formula	symmetry	case	functional	net magnetization [μ_B/atom]	experiment
MnPt5Sb	P4/mmm	-	DFT-HSE06	0.70	-
CaMoF6	R-3m	-	DFT-r2SCAN	0.25	-
AgGdSe2	I41md, No. 109	under an applied pressure of 6 GPa	DFT-PBEsol	1.75	-
Fe3Pt	P2/m, No. 10	using the Fe3Ni cell parameters	DFT-PBEsol	1.86	unstrained Fe3Pt (Cu3Au (L1_2) type, ordered, Pm-3m): saturation moment per atom 2.2 μB (extrapolated to 0 K, magnetization)